Simulation summary

Task: estimate the r2SCAN result for the Y4Hf3O12(01-1) surface (space group P-1, No. 2) (top layer 2 O, then O, from the bulk band edges).
Answer: valence band maximum below the vacuum level 6.80 eV

Task: estimate the r2SCAN result for the (001) surface of GdOCl (space group P4/nmm) (ending in Cl over Gd, from the bulk band edges).
Answer: valence band maximum below the vacuum level 7.64 eV

Task: estimate the HSE06 result for the monoclinic yttrium oxytungstate(013) surface (top layer half a plane of O, then O, from the bulk band edges).
Answer: valence band maximum below the vacuum level 7.82 eV

Q: What does HSE06 give for a (100) slab of okayamalite (Ca2SiB2O7) (top layer O, then Ca, from the bulk band edges)?
A: The valence band maximum below the vacuum level is 7.13 eV.

Q: What does HSE06 give for the weberite-type La3TaO7(011) surface (space group Cmcm, No. 63) (top layer O, then 2 O, from the bulk band edges)?
A: The valence band maximum below the vacuum level is 6.62 eV.

Q: What does HSE06 give for the dirubidium chromate(100) surface (space group Pnma, No. 62) (top layer Rb, then O, from the bulk band edges)?
A: The valence band maximum below the vacuum level is 6.58 eV.

Q: What does HSE06 give for the Cs2Ca3(SO4)4(100) surface (space group P21/c, No. 14) (top layer O, then SO2, from the bulk band edges)?
A: The valence band maximum below the vacuum level is 8.49 eV.

Task: estimate the r2SCAN result for the barium thiocyanate(001) surface (space group C2/c, No. 15) (top layer N, then C, from the bulk band edges).
Answer: valence band maximum below the vacuum level 6.95 eV

Task: estimate the HSE06 result for the (110) surface of Ag2HgSnSeS3 (space group Cm) (ending in half a plane of Hg over S, from the bulk band edges).
Answer: valence band maximum below the vacuum level 5.97 eV

Q: What does HSE06 give for the BaAuSbTe3(11-1) surface (space group P21/m, No. 11) (top layer 2 Te, then Au, from the bulk band edges)?
A: The valence band maximum below the vacuum level is 4.86 eV.

Task: estimate the r2SCAN+U result for the rubidium nickel trichloride(21-30) surface (space group P63/mmc, No. 194) (top layer Cl, then Cl, Rb and Cl, from the bulk band edges).
Answer: valence band maximum below the vacuum level 7.10 eV

Q: What does r2SCAN+rVV10 give for the Bi3O2Se3(100) surface (space group I4/mmm, No. 139) (top layer Bi3O2Se3, then Bi3O2Se3, from the bulk band edges)?
A: The valence band maximum below the vacuum level is 4.62 eV.

Task: estimate the r2SCAN result for the Cu2ZnO4(311) surface (space group Fd-3m, No. 227) (top layer Cu, then 3 O, from the bulk band edges).
Answer: valence band maximum below the vacuum level 6.29 eV

Q: What does r2SCAN give for the SrGa2As2(210) surface (space group P2/m, No. 10) (top layer Ga, then 2 Ga, from the bulk band edges)?
A: The valence band maximum below the vacuum level is 3.44 eV.

Task: estimate the HSE06 result for the silver lanthanum double tungstate(11-1) surface (space group C2/m, No. 12) (top layer 2 O, then WO, from the bulk band edges).
Answer: valence band maximum below the vacuum level 7.23 eV

Q: What does HSE06 give for the GaCr3HfSe8(01-12) surface (space group R3m, No. 160) (top layer 3 Se, then Cr2Se, from the bulk band edges)?
A: The valence band maximum below the vacuum level is 6.16 eV.

Task: estimate the r2SCAN result for the Cd2GeP4(001) surface (space group Pnma, No. 62) (top layer 2 P, then 2 Cd, from the bulk band edges).
Answer: valence band maximum below the vacuum level 4.91 eV

Task: estimate the r2SCAN+U result for the Sr2FeTaO6(10-1) surface (space group P21/c, No. 14) (top layer half a plane of O, then half a plane of O and O, from the bulk band edges).
Answer: valence band maximum below the vacuum level 6.64 eV

Task: estimate the HSE06 result for the (001) surface of Ba2Mn2OSe2F2 (space group I4/mmm) (ending in half a plane of Se over Ba, from the bulk band edges).
Answer: valence band maximum below the vacuum level 5.83 eV

Q: What does HSE06 give for the monoclinic silver orthovanadate(31-2) surface (top layer O, then 2 O, from the bulk band edges)?
A: The valence band maximum below the vacuum level is 6.13 eV.

Q: What does r2SCAN give for the monoclinic distrontium silicate(010) surface (top layer half a plane of Sr2O2, then Sr, from the bulk band edges)?
A: The valence band maximum below the vacuum level is 4.49 eV.

Q: What does r2SCAN+U give for the (11-20) surface of Bi2NiTiO6 (space group R3) (ending in 2 O over O, from the bulk band edges)?
A: The valence band maximum below the vacuum level is 6.71 eV.

Q: What does HSE06 give for the 2H delafossite copper(I) chromite(11-20) surface (top layer CuCrO2, then CuCrO2, from the bulk band edges)?
A: The valence band maximum below the vacuum level is 5.23 eV.

Task: estimate the r2SCAN result for the wurtzstannite copper zinc tin sulphide(110) surface (top layer S, then Zn, from the bulk band edges).
Answer: valence band maximum below the vacuum level 4.90 eV
Measurements on Cu2ZnSnS4 (I-4) find an ionisation energy of 5.28 eV (single crystal, XPS).

Q: What does HSE06 give for the LiBa2Cu3O6(001) surface (space group Fmmm, No. 69) (top layer 2 O, then Li, from the bulk band edges) (remark: The ionisation energy lies outside the usual range, so it may be wrong)?
A: The valence band maximum below the vacuum level is 6.27 eV.

Task: estimate the r2SCAN+U result for the CaV3O8(101) surface (space group C2/m, No. 12) (top layer O, then O and 2 O, from the bulk band edges).
Answer: valence band maximum below the vacuum level 6.70 eV

Q: What does r2SCAN give for the ordered Sr0.5Ca0.5CuAs(10-12) surface (space group P-3m1, No. 164) (top layer As, then Cu, from the bulk band edges)?
A: The valence band maximum below the vacuum level is 3.05 eV.

Task: estimate the HSE06 result for the (110) surface of CuBS2 (space group I-42d) (ending in S over CuB, from the bulk band edges).
Answer: valence band maximum below the vacuum level 5.91 eV

Task: estimate the HSE06 result for the thallous chloroplatinate(331) surface (space group Fm-3m, No. 225) (top layer 2 Cl (out of TlCl3), then TlCl (out of TlCl3) and Pt, from the bulk band edges).
Answer: valence band maximum below the vacuum level 7.75 eV

Task: estimate the r2SCAN result for the Ge3Sb4O12(110) surface (space group I-43d, No. 220) (top layer O, then half a plane of Sb, O and Ge, from the bulk band edges).
Answer: valence band maximum below the vacuum level 6.71 eV

Task: estimate the HSE06 result for the ZnCoPdO4(101) surface (space group Imma, No. 74) (top layer Zn, then 3 O, from the bulk band edges).
Answer: valence band maximum below the vacuum level 6.77 eV

Q: What does HSE06 give for the (001) surface of La2PtO2 (space group I4/mmm) (ending in half a plane of Pt over La, from the bulk band edges)?
A: The valence band maximum below the vacuum level is 4.91 eV.